Computed values

- one Al adatom at the A step of Ni(111), the step with a square microfacet: transition-state theory on RPBE (remark: the same calculation in r2SCAN+rVV10 missed its lab check on barriers) per-path rate constant for interlayer hopping down the step at 25 °C 120000 s⁻¹, per-path rate constant for interlayer hopping down the step at 100 °C 3.7e+06 s⁻¹, per-path rate constant for interlayer hopping down the step at 250 °C 1.9e+08 s⁻¹, per-path rate constant for interlayer hopping down the step at 400 °C 1.7e+09 s⁻¹
- regular Si atom (as a self-trapping site) near the interface of amorphous SiO2 on amorphous InGaZnO4 (model 2), 6.1 Å into the amorphous SiO2 from interface 2, at a site bonded to 4 O: r2SCAN (remark: one site in one model; shallow levels aren't counted) q for E_VBM ≤ EF ≤ E_CBM in a-InGaZnO4 0.00 e
- Si(100)-(2×1), with one I on each dimer atom, etch step (*Si)2(*SiI)SiI + Br(g) → (*Si)2SiIBr + *SiI• (Br• breaking the Si-Si dimer bond), 1.18 nm² cell: RPBE//r2SCAN+rVV10 (remark: r2SCAN+rVV10 missed its lab check on barriers; includes the strain of a crowded layer; semilocal DFT tends to lower or remove radicals' barriers; without the halogen atom's spin-orbit coupling) energy of the TS referenced to the separated reactants 1.03 eV
- InGaZnO4 (R3m) containing 1.4×10²¹ cm⁻³ of Sc_Zn defects (11.1% of Zn sites), crystal with Ga and Zn in separate layers, periodic array of neutral dopants, at the undoped r2SCAN lattice, no spin-orbit coupling: TASK on r2SCAN geometries (remark: not checked against measurements) average energy of the resonant Sc d level in the conduction band (VBM = 0) 5.97 eV, lower edge of the Sc d level in the conduction band relative to the VBM 5.78 eV, top of the Sc-derived d level resonant in the conduction band, referenced to Ev 6.14 eV, fractional occupancy f of the Sc d resonance in the conduction band 0.0 %, proportion of the scandium d level in the conduction band residing on scandium 69 %